First-principles data

formula  symmetry  method  remark  enthalpy of formation [eV/atom]  expt.
MgSeO<sub>4</sub>  I-4  LDA  -  -1.6  MgSeO4 (phase not stated): formation enthalpy -968.51 kJ/mol (298 K)
FeV<sub>5</sub>  Cmmm  RPA@r2SCAN  -  -0.1  -
ordered Ba<sub>0.5</sub>Sr<sub>0.5</sub>Ge<sub>2</sub>P<sub>2</sub>  P2/m  r2SCAN+rVV10  -  -0.5  -
ordered In<sub>0.25</sub>Al<sub>0.75</sub>P<sub>0.75</sub>As<sub>0.25</sub>  P3m1  optB88-vdW  doubtful: it includes the strain energy of another functional's geometry  -0.5  -
Pb<sub>3</sub>La<sub>6</sub>O<sub>2</sub>  I4/mmm  PBEsol  -  -1.5  -
BiTaO4  P-1  r2SCAN+D3(BJ)-ATM  doubtful: it includes the strain energy of another functional's geometry  -2.4  -
Cd2SnSiAs4  I-42m  vdW-DF-cx  doubtful: it includes the strain energy of another functional's geometry  0.0  -
RuSi<sub>2</sub>  Fm-3m  SCAN  -  -0.3  RuSi2 (phase not stated): formation enthalpy -16 kcal/mol (298 K)
Na3Ba3AsSb2  P-62m  PBEsol  -  -0.9  -
ordered Ba<sub>0.25</sub>Sr<sub>0.75</sub>CaSn  Pm  r2SCAN  -  -0.8  -
PtTiTe<sub>4</sub>  P-3m1  r2SCAN+rVV10  -  -0.6  -
BiHgCsF<sub>6</sub>  P312  r2SCAN+SOC  -  -2.2  -
ZnMgCdSSe<sub>2</sub>  Cc  WC  -  -0.9  -
ordered BeSn<sub>0.5</sub>Ge<sub>0.5</sub>PAs  C2  r2SCAN  -  -0.3  -
Al<sub>3</sub>Hf<sub>6</sub>CN<sub>2</sub>  C2/m  r2SCAN  -  -1.0  -
LaYRu2Co2B4  C222  MS2  doubtful: it includes the strain energy of another functional's geometry  -0.4  -
LaSi5  Immm  vdW-DF-cx  doubtful: it includes the strain energy of another functional's geometry  -0.3  -
ordered In<sub>0.625</sub>Al<sub>0.375</sub>Sb  R3m  r2SCAN  -  -0.2  -
ZrIr2As2  I4/mmm  MACE-MPA-0 (machine-learned potential)  doubtful: it relaxed to a cell whose proportions differ from the given one's by over 8%  -0.3  -
In<sub>4</sub>GaAsBi<sub>4</sub>  Imm2  r2SCAN+D3(BJ)  doubtful: it includes the strain energy of another functional's geometry  -0.1  -
Hf2Sn  P63/mmc  HSE06  -  -0.3  -
In<sub>2</sub>RhIr  Pmmm  r2SCAN+SOC  -  -0.3  -
Rb2La2SSe3  P3m1  HSE06  -  -2.0  -
Fe<sub>4</sub>W  I4/mmm  PBEsol  -  0.0  -
Mo<sub>3</sub>TaCN<sub>3</sub>  P3m1  SevenNet-0 (machine-learned potential)  -  -0.3  -
PdPt3S4  Fmmm  PBEsol  -  -0.4  -
Ni<sub>5</sub>Co  P4/mmm  r2SCAN+rVV10  doubtful: it includes the strain energy of another functional's geometry  0.0  -
SnTlAgCl<sub>3</sub>F<sub>3</sub>  P1  PBEsol  -  -1.5  -
CsNaAu2F8  Imm2  LDA  doubtful: it includes the strain energy of another functional's geometry  -1.8  -
Ag<sub>2</sub>LiSbS<sub>4</sub>  I-4  HSE06  -  -0.5  -
YFI<sub>2</sub>  P6<sub>3</sub>/mmc  PET-MAD-S 1.6+D3(BJ) (machine-learned potential)  -  -2.8  -
SnCdPb<sub>3</sub>S<sub>5</sub>  R3m  HSE06  -  -0.5  -